DFT results

[r²SCAN+rVV10] Pt5Bi8I3 (platinum bismuth iodide) [C2/m]: elastic stiffness C46 = 3.8 GPa
[r²SCAN+rVV10] C13H8Cu2N3O4 [Cc]: elastic stiffness C11 = 96.6 GPa, elastic stiffness C12 = 26.0 GPa, elastic stiffness C13 = 24.1 GPa, elastic stiffness C22 = 79.8 GPa, elastic stiffness C23 = 50.0 GPa, elastic stiffness C33 = 43.5 GPa
[r²SCAN+rVV10] PtTeS [P3m1]: elastic stiffness C11 = 188 GPa, elastic stiffness C12 = 61.9 GPa, elastic stiffness C13 = 38.9 GPa, elastic stiffness C33 = 51.1 GPa, elastic stiffness C44 = 41.0 GPa, elastic stiffness C14 = -24.7 GPa
[r²SCAN] Zr2FeGe (zirconium iron germanide) [P21/m]: elastic stiffness C11 = 233 GPa, elastic stiffness C12 = 75.3 GPa, elastic stiffness C13 = 71.6 GPa, elastic stiffness C22 = 184 GPa, elastic stiffness C23 = 133 GPa, elastic stiffness C33 = 163 GPa
[r²SCAN] K2U3Te4O18 [P-1]: elastic stiffness C45 = -1.2 GPa, elastic stiffness C46 = -4.2 GPa, elastic stiffness C56 = 4.5 GPa
[r²SCAN] SrSnO3 (strontium tin oxide) [P21/m]: elastic stiffness C11 = 125 GPa, elastic stiffness C12 = 60.6 GPa, elastic stiffness C13 = 50.1 GPa, elastic stiffness C22 = 173 GPa, elastic stiffness C23 = 46.9 GPa, elastic stiffness C33 = 100 GPa
[r²SCAN] LaRuZn11 intermetallic [C2/m]: elastic stiffness C11 = 164 GPa, elastic stiffness C12 = 60.3 GPa, elastic stiffness C13 = 61.0 GPa, elastic stiffness C22 = 161 GPa, elastic stiffness C23 = 74.7 GPa, elastic stiffness C33 = 149 GPa
[r²SCAN] Na6Zn(SO4)4·2H2O [P-1]: elastic stiffness C44 = 27.3 GPa, elastic stiffness C55 = 23.3 GPa, elastic stiffness C66 = 19.1 GPa, elastic stiffness C14 = 6.8 GPa, elastic stiffness C15 = 3.0 GPa, elastic stiffness C16 = 0.8 GPa
[r²SCAN] MgMnPt4Al2 intermetallic [R-3m] (remark: elastically unstable): elastic stiffness C11 = 258 GPa, elastic stiffness C12 = 157 GPa, elastic stiffness C13 = 120 GPa, elastic stiffness C33 = 294 GPa, elastic stiffness C44 = 12.8 GPa, elastic stiffness C14 = -50.5 GPa
[r²SCAN] Sr3Cu2Si2 (strontium copper silicide) [C2/m]: elastic stiffness C11 = 69.9 GPa, elastic stiffness C12 = 31.1 GPa, elastic stiffness C13 = 31.9 GPa, elastic stiffness C22 = 63.7 GPa, elastic stiffness C23 = 27.2 GPa, elastic stiffness C33 = 77.4 GPa
[r²SCAN+rVV10] WMoTe2Se2 [P-6m2]: elastic stiffness C11 = 165 GPa, elastic stiffness C12 = 36.5 GPa, elastic stiffness C13 = 11.3 GPa, elastic stiffness C33 = 46.6 GPa, elastic stiffness C44 = 16.9 GPa
[r²SCAN] TiVSe3 [R-3]: elastic stiffness C11 = 122 GPa, elastic stiffness C12 = 39.6 GPa, elastic stiffness C13 = 52.3 GPa, elastic stiffness C33 = 125 GPa, elastic stiffness C44 = 64.7 GPa, elastic stiffness C14 = -8.4 GPa
[r²SCAN] Sc6HfZr2 intermetallic [C2/m]: elastic stiffness C44 = 35.2 GPa, elastic stiffness C55 = 32.5 GPa, elastic stiffness C66 = 35.2 GPa, elastic stiffness C15 = -1.2 GPa, elastic stiffness C25 = 6.8 GPa, elastic stiffness C35 = -3.3 GPa
[r²SCAN] AuOF [R-3]: elastic stiffness C15 = -2.9 GPa
[r²SCAN+U] Mn7(HPO4)4(PO4)2 [P-1]: elastic stiffness C45 = -2.5 GPa, elastic stiffness C46 = -2.1 GPa, elastic stiffness C56 = -2.7 GPa
[r²SCAN+rVV10] LaSnOSe2 [P4/nmm]: elastic stiffness C11 = 131 GPa, elastic stiffness C12 = 45.7 GPa, elastic stiffness C13 = 43.2 GPa, elastic stiffness C33 = 36.8 GPa, elastic stiffness C44 = 18.7 GPa, elastic stiffness C66 = 48.6 GPa
[r²SCAN] Ag5AsS5 [C2/m]: elastic stiffness C11 = 71.6 GPa, elastic stiffness C12 = 36.7 GPa, elastic stiffness C13 = 36.7 GPa, elastic stiffness C22 = 149 GPa, elastic stiffness C23 = 40.8 GPa, elastic stiffness C33 = 92.3 GPa
[r²SCAN+rVV10] C10H6Br4Cl2HgN2 [P-4b2]: elastic stiffness C11 = 27.7 GPa, elastic stiffness C12 = 10.8 GPa, elastic stiffness C13 = 10.6 GPa, elastic stiffness C33 = 26.8 GPa, elastic stiffness C44 = 4.0 GPa, elastic stiffness C66 = 11.1 GPa
[r²SCAN+rVV10] Ba6PtS5 (barium platinum sulfide) [C2/m]: elastic stiffness C46 = 12.1 GPa
[r²SCAN] Sc3NiSi3 (scandium nickel silicide) [C2/m]: elastic stiffness C11 = 220 GPa, elastic stiffness C12 = 75.2 GPa, elastic stiffness C13 = 63.5 GPa, elastic stiffness C22 = 210 GPa, elastic stiffness C23 = 71.7 GPa, elastic stiffness C33 = 219 GPa
[r²SCAN] YFeNi4 intermetallic [Cmmm]: elastic stiffness C11 = 244 GPa, elastic stiffness C12 = 101 GPa, elastic stiffness C13 = 97.3 GPa, elastic stiffness C22 = 259 GPa, elastic stiffness C23 = 103 GPa, elastic stiffness C33 = 297 GPa
[r²SCAN+U] InGaCr2O6 (indium gallium chromium oxide) [R3]: elastic stiffness C15 = -8.2 GPa
[r²SCAN] La3Ru4Ga4 intermetallic [I-43m]: elastic stiffness C11 = 153 GPa, elastic stiffness C12 = 88.5 GPa, elastic stiffness C44 = 44.3 GPa
[r²SCAN] Ca2Pd2In intermetallic [C2/c]: elastic stiffness C46 = 3.2 GPa
[r²SCAN] MgP2 (magnesium phosphide) [P43212]: elastic stiffness C11 = 81.3 GPa, elastic stiffness C12 = 48.1 GPa, elastic stiffness C13 = 42.9 GPa, elastic stiffness C33 = 93.6 GPa, elastic stiffness C44 = 24.8 GPa, elastic stiffness C66 = 37.3 GPa
[r²SCAN] Ba3SrP2N6 [P-3m1] (remark: elastically unstable): elastic stiffness C11 = 146 GPa, elastic stiffness C12 = 60.4 GPa, elastic stiffness C13 = 44.3 GPa, elastic stiffness C33 = 78.1 GPa, elastic stiffness C44 = -32.8 GPa, elastic stiffness C14 = -2.7 GPa
[r²SCAN] ScZrMnSi2 [C2/m]: elastic stiffness C46 = 1.3 GPa
[r²SCAN] TlThF5 (thallium thorium fluoride) [P21/c]: elastic stiffness C11 = 40.4 GPa, elastic stiffness C12 = 24.1 GPa, elastic stiffness C13 = 42.8 GPa, elastic stiffness C22 = 93.3 GPa, elastic stiffness C23 = 52.7 GPa, elastic stiffness C33 = 119 GPa
[r²SCAN] ZnGa2Al3 intermetallic [P-1]: elastic stiffness C44 = 16.7 GPa, elastic stiffness C55 = 17.8 GPa, elastic stiffness C66 = 16.2 GPa, elastic stiffness C14 = 2.8 GPa, elastic stiffness C15 = -1.5 GPa, elastic stiffness C16 = -2.6 GPa
[r²SCAN+rVV10] Y4SiSbSe2 [P2/m]: elastic stiffness C46 = 19.1 GPa
[r²SCAN] Cs2AgZn(SCN)5 [Pmn21]: elastic stiffness C44 = 6.7 GPa, elastic stiffness C55 = 4.7 GPa, elastic stiffness C66 = 6.4 GPa
[r²SCAN] alpha-Y2Si2O7 [P-1]: elastic stiffness C45 = 10.7 GPa, elastic stiffness C46 = 7.0 GPa, elastic stiffness C56 = -4.5 GPa